Calculated properties

Compound	Space group	Case	Functional	Remark	Result
CdIn2SnO6	R-3	-	DFT (PBEsol)	-	CBM effective mass 0.17 m_0
In3GaN4	Cm	-	PET-OMAD-S (machine-learned potential)	-	V/N 14.4 Å3/atom
Ti3SO5	P31m	-	rVV10	without LO-TO splitting	highest-frequency Γ mode without LO–TO splitting 599 cm⁻¹
Zr<sub>2</sub>CSb	R-3m	-	LAK	-	electronic density of states near the Fermi level (within about 0.2 eV) 0.513 states/eV per atom; mean Fermi velocity ⟨v<sub>F</sub>⟩ 5.326 10⁵ m/s
Pb<sub>3</sub>Ge<sub>2</sub>Sn	Imm2	-	revTPSS	-	electronic density of states near the Fermi level (within about 0.2 eV) 0.218 states/eV per atom
RbAgBr<sub>2</sub>	P4/nmm	-	DFT (r2SCAN)	-	CBM effective mass 0.30 m_0
NaO<sub>3</sub>	P2<sub>1</sub>	-0.5% strain applied along the [001] axis	DFT (r2SCAN)	-	electronic density of states near the Fermi level (within about 0.2 eV) 1.145 states/eV per atom; E<sub>strained</sub> − E<sub>unstrained</sub> 0.027 meV atom⁻¹; tension-positive uniaxial stress -0.048 GPa
ordered In<sub>0.25</sub>Al<sub>0.75</sub>P<sub>0.75</sub>Sb<sub>0.25</sub>	Pmm2	-	DFT (PBEsol)	-	formation enthalpy -0.33 eV/atom
TaNb5N10	Cm	-	PET-OMat-S (machine-learned potential)	-	V/N 13.2 Å3/atom
Cd<sub>5</sub>HgS<sub>6</sub>	P3m1	-	DFT (r2SCAN)	doubtful	lattice contribution to the c-axis thermal conductivity at 300 K 1.898 W/(m K)
HfTi<sub>3</sub>CN<sub>2</sub>	Imm2	-	DFT (PBEsol)	-	θ<sub>D</sub> from elastic constants 601.1 K
ordered In<sub>0.6</sub>Al<sub>0.4</sub>P<sub>0.6</sub>As<sub>0.4</sub>	R3m	1.5 GPa	HISS	-	calculated bandgap energy 1.87 eV
MoPt<sub>4</sub>	I4/m	(001) plane strained biaxially by -0.5%	DFT (r2SCAN)	-	out-of-plane strain normal to (001) 0.552 %
PbSiC	Cm	-	hybrid DFT (HSE06)	-	electronic density of states near the Fermi level (within about 0.2 eV) 0.291 states/eV per atom
Ba<sub>2</sub>CaPbSe<sub>4</sub>	P2/m	-	DFT (r2SCAN)	-	formation enthalpy -1.91 eV/atom
MgScAu<sub>2</sub>Si<sub>2</sub>	P-6m2	-	DFT (r2SCAN)	-	lattice parameter a 4.190 Å; lattice parameter c 6.897 Å; density 8.225 g/cm3; average nearest-neighbour interatomic distance 2.596 Å